DFT results

| formula | symmetry | case | method | surface energy [J m⁻²] |
|---|---|---|---|---|
| FeNi | P-6m2 | (11-20) surface plane, 8.6 Å slab | PET-OMat-S (machine-learned potential) | 2.43 |